Computed values

Compound	Symmetry	Case	Functional	Result
Sn3Sc5	P63/mcm	substitutional Ge impurity at the Sn site, with 8.33% germanium	r²SCAN+rVV10	density of states within about 0.4 eV of the Fermi energy 0.652 states/eV per atom
GaRuSc	P-62m	neutral Sc-site vacancy, 27-atom supercell, referenced to the pure elements	PBEsol	E_f 3.4 eV
SnNb5Ge2	Fmmm	neutral Ge-site vacancy (site 1 of 2), simulation box of 32 atoms	r²SCAN+D3(BJ)-ATM	density of states within about 0.4 eV of the Fermi energy 0.433 states/eV per atom
tetragonal perovskite HfSrO3	-	substitutional C impurity at the O site (6-fold site), substituted fraction x = 1/18	r2SCAN	net spin magnetic moment per cell 2 μ_B; largest local magnetic moment (spin contribution) 1.146 μ_B